crystal, space group, case, theory, result
tetragonal potassium azide, -, -2% axial strain in the [100] direction, DFT-r2SCAN, strain-induced change in total energy 0.866 meV per atom; longitudinal stress in uniaxial tension (+) or compression (−) -0.850 GPa
NbSiAs, No. 129, "(110) biaxial strain, ε = -1%", MACE-MPA-0 (machine-learned potential), strain-induced change in total energy 4.215 meV per atom; ⟨σ_∥⟩ (tension positive) -4.174 GPa
Fr2RbH3, I4/mmm, -3% biaxial strain in the (100) plane, DFT-PBEsol, strain-induced change in total energy 4.078 meV per atom; ⟨σ_∥⟩ (tension positive) -0.762 GPa
Ga2AlBP4, No. 38, -4.5% axial strain in the [010] direction, DFT (LDA), strain-induced change in total energy 20.19 meV per atom; longitudinal stress in uniaxial tension (+) or compression (−) -8.171 GPa
rock-salt PbTe, Fm-3m, +3.6% uniaxial strain along [111], GFN1-xTB (tight binding), strain-induced change in total energy 4.921 meV per atom; longitudinal stress in uniaxial tension (+) or compression (−) 1.455 GPa
Na2LiAg3C6, No. 155, +1.5% axial strain in the [11-20] direction, DFT-r2SCAN, strain-induced change in total energy 0.174 meV per atom; longitudinal stress in uniaxial tension (+) or compression (−) 0.195 GPa
Cd2SSe, P-4m2, "+4.5% biaxial strain in the (110) plane, other dimensions held", DFT (LDA), strain-induced change in total energy 37.20 meV per atom; ⟨σ_∥⟩ (tension positive) 4.933 GPa
Ca4Pt2FeNiN2, I4/mmm, "+1.6% biaxial strain in the (001) plane, other dimensions held", MACE-MPA-0 (machine-learned potential), strain-induced change in total energy 5.385 meV per atom; ⟨σ_∥⟩ (tension positive) 2.951 GPa
B1 indium mononitride, -, +3% axial strain in the [110] direction, SevenNet-l3i5 (machine-learned potential), strain-induced change in total energy 7.490 meV per atom; longitudinal stress in uniaxial tension (+) or compression (−) 6.012 GPa
β-CuCNS, No. 186, "(10-10) biaxial strain, ε = +0.5%", MACE-MPA-0 (machine-learned potential), strain-induced change in total energy 0.315 meV per atom; ⟨σ_∥⟩ (tension positive) 0.569 GPa
Ba3HfZr2O9, No. 164, [0001]–[11-20] shear strain: +3.38%, DFT-PBEsol, strain-induced change in total energy 5.788 meV per atom; tangential stress 3.777 GPa
Ag2CdSnSe4, I-42m, +1.5% biaxial strain in the (110) plane, DFT-r2SCAN, strain-induced change in total energy 2.844 meV per atom; ⟨σ_∥⟩ (tension positive) 1.087 GPa
In3BN2P2, No. 115, "(001) biaxial strain, ε = +0.75%", PET-OMAD-S (machine-learned potential), strain-induced change in total energy 0.916 meV per atom; ⟨σ_∥⟩ (tension positive) 1.131 GPa
Cd5STe4, No. 160, -1.6% axial strain in the [1-100] direction, Stillinger-Weber (force field), strain-induced change in total energy 1.547 meV per atom; longitudinal stress in uniaxial tension (+) or compression (−) -0.950 GPa
NiSi, Pmmn, +1.12% shear strain between [001] and [010], PET-OMat-S (machine-learned potential), strain-induced change in total energy 0.496 meV per atom; tangential stress 1.264 GPa
MgCd2HgSe4, No. 121, "(001)-plane biaxial strain: +2.4%, cell clamped out of plane", OFR2, strain-induced change in total energy 9.360 meV per atom; ⟨σ_∥⟩ (tension positive) 2.378 GPa